Simulation summary

- Rb6AlSb3 (P21/m): r²SCAN+rVV10 rigidity modulus 8 GPa, tensile modulus 21 GPa
- Sr3La2I6Br6 (P6/m): r²SCAN+rVV10 heat of formation -1.99 eV atom⁻¹
- Fe8Rh11 (I4/mmm): r²SCAN ρ 10.15 g/cc, decomposition energy ΔE_d (compound minus competing phases) 35 meV per atom, cohesive energy 5.28 eV atom⁻¹, D(E_F) 0.70 per eV per atom
- UNSe (P4/nmm): r²SCAN heat of formation -1.65 eV atom⁻¹
- ErMoB3 (P21/m): GGA-PBE ρ 8.44 g/cc, decomposition energy ΔE_d (compound minus competing phases) 66 meV per atom, D(E_F) 0.34 per eV per atom
- LiBe(CO3)F (R3): r²SCAN, on the structure from HSE06, of the electrons alone, at long wavelengths r2SCAN refractive index 1.419, r²SCAN-calculated refractive index anisotropy Δn 0.151
- W2CrReB4 (Pmm2): r²SCAN heat of formation -0.35 eV atom⁻¹
- Bi2O2(SeO3) (Cmc21): r²SCAN heat of formation -1.18 eV atom⁻¹ [experiment: Bi2O2(SeO3) (Aem2): formation enthalpy -959.49 kJ/mol (298.15 K, determinations scatter widely, none recommended, calorimetry)]
- SnIBr (Pnma): r²SCAN+rVV10 V/N 34.2 Å3/atom
- Ba3Mn4Rh2As6 (I4/mmm): r²SCAN ρ 6.27 g/cc, decomposition energy ΔE_d (compound minus competing phases) 7 meV per atom, cohesive energy 4.11 eV atom⁻¹, D(E_F) 0.44 per eV per atom
- Rb2CdGeSe4 (I-42m): r²SCAN+rVV10 heat of formation -0.96 eV atom⁻¹
- ZrSiTe (P4/nmm): rev-vdW-DF2 computed VBM–CBM gap 0.00 eV
- SrZn2 (P6/mmm): r²SCAN ρ 4.84 g/cc, decomposition energy ΔE_d (compound minus competing phases) -15 meV per atom, cohesive energy 1.83 eV atom⁻¹, D(E_F) 0.70 per eV per atom
- NaLa2Cu3P3 (P63/mcm): r²SCAN V/N 19.6 Å3/atom
- SbCNCl6 (I4): optB86b-vdW V/N 34.1 Å3/atom
- TiFeAs (F-43m): r²SCAN heat of formation -0.51 eV atom⁻¹
- K2NiAs2 (Cmcm): r²SCAN+rVV10 (remark: the magnetic order is undecided) maximum local magnetic moment 0.12 μ_B, saturation magnetisation μ_0M_s 0.04 T, unsigned degree of spin polarisation at E_F 36 %
- MnCuAs (P-62m): GGA-PBE ρ 7.18 g/cc, decomposition energy ΔE_d (compound minus competing phases) 154 meV per atom, cohesive energy 3.48 eV atom⁻¹, D(E_F) 0.36 per eV per atom
- Ca2RhNbO6 (P21/c): r²SCAN heat of formation -2.68 eV atom⁻¹
- Sr3NCl3 (Pm-3m): r²SCAN+rVV10 heat of formation -2.10 eV atom⁻¹
- BaTiO3 (Cmc21): r²SCAN+U ρ 4.10 g/cc [experiment: BaTiO3 (phase not stated): density 6.017 g/cm³ (annealed commercial powder, X-ray diffraction)]
- TaCoB (P-62m): GGA-PBE computed VBM–CBM gap 0.00 eV
- Mn4OF6 (P42/nmc): r²SCAN ρ 4.44 g/cc, decomposition energy ΔE_d (compound minus competing phases) 11 meV per atom, cohesive energy 4.61 eV atom⁻¹
- Ba2Pt (P-3m1): r²SCAN magnetization M 0.00 μ_B/atom
- MnV(BO3)2 (P-1): r²SCAN+rVV10 maximum local magnetic moment 3.52 μ_B, saturation magnetisation μ_0M_s 0.00 T, min(E_non-FM) − E_FM -4 meV per magnetic atom
- TcCo3P2 (P21/m): r²SCAN+rVV10 heat of formation -0.48 eV atom⁻¹
- MgMn3AsCl5 (P21/m): r²SCAN+U+rVV10 ρ 3.35 g/cc, decomposition energy ΔE_d (compound minus competing phases) -16 meV per atom
- NaAl2I7 (Fdd2): GGA-PBE heat of formation -0.82 eV atom⁻¹
- LiMgAlH6 (P21): r²SCAN ρ 1.33 g/cc, decomposition energy ΔE_d (compound minus competing phases) 25 meV per atom, cohesive energy 2.55 eV atom⁻¹
- LiFe6Ge6 (P6/mmm): r²SCAN ρ 7.31 g/cc, decomposition energy ΔE_d (compound minus competing phases) -1 meV per atom, cohesive energy 4.16 eV atom⁻¹, D(E_F) 0.38 per eV per atom [experiment: density 7.21 g/cm³ (hexagonal, directly measured, not X-ray density)]
- Sc2MoB4 (Imm2): r²SCAN ρ 5.04 g/cc, decomposition energy ΔE_d (compound minus competing phases) 67 meV per atom, cohesive energy 6.20 eV atom⁻¹, D(E_F) 0.28 per eV per atom
- Cr7V3O16 (P1): r²SCAN+U (remark: the magnetic order is undecided) maximum local magnetic moment 2.41 μ_B, saturation magnetisation μ_0M_s 0.32 T, min(E_non-FM) − E_FM -12 meV per magnetic atom